Task: estimate the PET-OMAD-S (machine-learned potential) result for HfSn3S8 in R-3m (+1% biaxial strain in the (0001) plane).
Answer: energy relative to the unstrained cell 1.442 meV/atom and mean in-plane stress, positive in tension 0.964 GPa

Q: What does GGA-PBEsol give for trigonal Zn3MgS3Te in P3m1, no. 156 (+3% strain along the [11-20] axis, no transverse cell relaxation)?
A: The energy relative to the unstrained cell is 5.875 meV/atom and the uniaxial stress, positive in tension is 2.771 GPa.

Q: What does vdW-DF2 give for tetragonal HZO in P-4m2, no. 115 (under uniaxial strain of +3% in the [110] direction)?
A: The energy relative to the unstrained cell is 12.07 meV/atom and the uniaxial stress, positive in tension is 10.57 GPa.

Task: estimate the PBE+D3(BJ) result for a 2D sheet of In2PBr (ε_biax = +1.2% in plane).
Answer: energy relative to the unstrained cell 1.808 meV/atom and mean in-plane stress, positive in tension 0.914 N/m